First-principles data

- RbHI2 [I4/mcm]: HSE06+BSE electron–hole binding energy of the lowest direct excitonic state 0.719 eV, lowest dipole-allowed exciton energy 4.142 eV, BSE refractive index at 589 nm 2.099